Formula; Theory; Remark; Migration barrier of the pair of substitutional Mg and a vacancy on Cu sites (along [001]) [eV]; Migration barrier of the pair of substitutional Mg and a vacancy on Cu sites (along [1-40]) [eV]
Mg diffusion along the Σ17 (410)[001] symmetric tilt grain boundary in fcc Cu; RPBE; the same calculation in r2SCAN missed its lab check; 1.11; 1.53